Formula; Space group; Functional; Colour CIELAB (L*); Colour CIELAB (a*); Colour CIELAB (b*); Colour CIELAB (C*)
hexagonal Sr-Ag compound SrAg₅; P6/mmm; r²SCAN; 92; 0.00; 4; 4
La2PdPt6B; R-3m; r²SCAN; 78; -1; 7; 7
tetragonal Ca₄AuBiO (calcium gold bismuth oxide); I4mm; r²SCAN+rVV10; 60; -1; -14; 14
tetragonal Sr-Mg-Cu-Sn compound Sr₂MgCu₄Sn₃; P4̄m2; r²SCAN; 78; 1; 6; 6
Ti3VCo2; P4/mmm; r²SCAN; 77; 1; -1; 1
orthorhombic La-Pd-Ga compound La₂Pd₅Ga₄; Fmmm; r²SCAN; 77; 2; 10; 10
monoclinic Sc-Pd-Al compound Sc₃Pd₂Al₄; C2/m; r²SCAN; 77; 2; 10; 10
tetragonal Ta-Nb-Mo compound TaNb₁₄Mo; P4/mmm; r²SCAN; 79; 2; -2; 3
cubic Li-Pt-Al compound Li₂PtAl; F4̄3m; r²SCAN; 90; 1; 7; 7
monoclinic CsPdSe (cesium palladium selenide); C2/m; r²SCAN+rVV10; 52; 19; 10; 21
V4GaC2P; P-6m2; r²SCAN; 78; -4; 6; 7
orthorhombic Ti₄NbB₆ (titanium niobium boride); Cmmm; r²SCAN; 76; 1; 3; 3
orthorhombic Ba-Zn-In compound Ba₂Zn₂In; Cmmm; r²SCAN; 83; -5; 6; 8
tetragonal Y₂MgZrN (yttrium magnesium zirconium nitride); P4/mmm; r²SCAN; 73; -3; -3; 4
monoclinic Ca-Cu-Sn compound CaCu₃Sn₂; C2/m; r²SCAN; 73; 4; -2; 5
tetragonal Y-Ir-Al-Sn compound Y₂Ir₄AlSn₃; P4̄m2; r²SCAN; 75; -2; 2; 3